monoclinic Ag5Mn4Ga5CrTe15 (space group Cm), temperature: 300 by Boltzmann equation in r2SCAN -> mean relative phonon linewidth at 300 K (BTE, r2SCAN) 2.42 %
cubic NaCu3TiSe4 (space group P-43m) by DFT-HSE06 -> heat of formation -0.85 eV/atom
orthorhombic Ga2GeAs2(152) (space group Imm2) by r2SCAN+rVV10 -> surface formation energy 0.93 J m⁻²
cubic Ti3Ni2Al (space group Fd-3m) by DFT-PBEsol -> heat of formation -0.43 eV/atom
tetragonal K4Ni3F10 (space group I4/mmm) by r2SCAN+U -> theoretical density 3.70 g/cm³, decomposition energy ΔE_d (compound minus competing phases) 0 meV/atom
CdZnP4 (space group C2), (110) surface by DFT-r2SCAN -> surface formation energy 0.48 J m⁻²
cubic IrPd6Ge (space group Fm-3m) by DFT-r2SCAN -> computed VBM–CBM gap 0.00 eV
monoclinic Hg4MoO5 (space group P2/c) by r2SCAN+rVV10 -> lowest zone-center optical phonon frequency 16 cm⁻¹, highest Γ-point phonon frequency including LO–TO splitting 938 cm⁻¹
monoclinic ordered Ge0.75Si0.25O2 (space group P21/c) by r2SCANh -> heat of formation -2.09 eV/atom
monoclinic Si17C18 (space group Cm) by DFT-r2SCAN (remark: without LO-TO splitting) -> highest-frequency Γ mode without LO–TO splitting 967 cm⁻¹
trigonal Ca2Y3Se4I2 (space group P-3m1) by r2SCAN+rVV10, from the optical spectrum -> intraband plasma frequency 3.35 eV
tetragonal V2WRe (space group P4/mmm) by DFT-r2SCAN -> volume 14.1 Å3/atom
orthorhombic Lu4As3Se (space group Cmmm), spin-orbit: if heavy by Ziman's formula (on r2SCAN's electron-phonon coupling, with PBEsol's spin-orbit correction) -> temperature coefficient of the phonon-limited resistivity at 300 K (r2SCAN, with any spin-orbit correction) 0.357 % per K
cubic ordered In0.25Al0.75Sb (space group P-43m) by DFT-HSE06 -> computed smallest direct band-gap energy E_g,dir 1.51 eV
monoclinic Ta3Nb3V2Ir8Ge8(011) (space group Pm) by DFT-r2SCAN -> surface formation energy 2.09 J m⁻²
In3SnO6 (space group R3) by DFT-r2SCAN -> volume 13.1 Å3/atom
monoclinic CuTaVO6 (space group P21/c), temperature: 300 by DFT-r2SCAN -> r2SCAN BTE 4ph share of heat-carrying phonon scattering at T = 300 K 7.6 %, phonon mean free path at which the normalized cumulative κ_L reaches 0.5 (BTE with r2SCAN, T = 300 K) 31.8 nm
orthorhombic ordered GeSe0.5S0.5 (space group Pmc21), temperature: 900, bands: hse06, carriers: electrons, doping: 19 by perturbation theory (r2SCAN) -> high-frequency dielectric constant ε_∞ used in the AMSET calculation 11.8
rhombohedral CaAgI3 (space group R-3) by DFT-r2SCAN -> computed smallest direct band-gap energy E_g,dir 3.42 eV
orthorhombic Ir4B3 (space group Fmm2), spin-orbit: if heavy by Eliashberg theory (on r2SCAN's linear response, with PBEsol's spin-orbit correction) -> T_c (isotropic Migdal–Eliashberg) 0.0 K, superconducting transition temperature from anisotropic Eliashberg theory in r2SCAN, including any correction for spin-orbit coupling 0.0 K, electron-phonon coupling constant λ 0.26, logarithmic average phonon frequency ω_log in r2SCAN, including any spin-orbit correction 20.8 meV, linear specific heat coefficient γ_el (r2SCAN, incl. any SOC correction) 7.32 mJ/(mol K²), λ_ep⟨(ħω)²⟩ in r²SCAN, including any correction for spin–orbit coupling 303 meV²
oP10-CrB4(101), treated as non-magnetic by DFT-r2SCAN -> surface formation energy 2.45 J m⁻²
monoclinic ScTi3N3 (space group Cm), spin-orbit: if heavy by linear response in r2SCAN -> electron-phonon coupling constant λ 0.35
cubic Ta3Rh3Sb4 (space group I-43d) by DFT-r2SCAN -> magnetic moment 0.00 Bohr magnetons per atom
2H-VTe2 by r2SCAN+rVV10 -> bulk elastic modulus 34 GPa
santarosaite (CuB2O4) by r2SCAN+U -> min. optical phonon freq. 109 cm⁻¹
tetragonal ScPd5As(001) (space group P4/mmm), alternate slab termination by DFT-r2SCAN -> surface formation energy 1.30 J m⁻²
cubic MgCuSn (space group F-43m) by DFT-r2SCAN -> polarization contrast in reflectance at 633 nm 0 points, red-green coordinate a* minus yellow-blue coordinate b* 54
trigonal Zn3Zr2TiN6 (space group P31m) by r2SCANh -> magnetic moment 0.00 Bohr magnetons per atom
Cs2LuGaO4 (space group I-4) by r2SCANh -> heat of formation -2.43 eV/atom
tetragonal Li4Bi2O (space group I4/mmm) by vdW-DF3-opt2 -> magnetic moment 0.00 Bohr magnetons per atom
PtI2 (space group Pnnm), temperature: 900, bands: hse06, carriers: electrons, doping: 19 by AMSET without the carriers' screening of phonons (r2SCAN's bands fitted to HSE06's, with spin-orbit coupling) -> Fröhlich scattering rate for electrons in the pristine material at 900 K 167.8 per ps, AMSET thermopower at n = 10¹⁹ cm⁻³ and T = 900 K -631 μV K⁻¹
triclinic Nb3VO5 (space group P-1) by r2SCAN+U -> bulk elastic modulus 104 GPa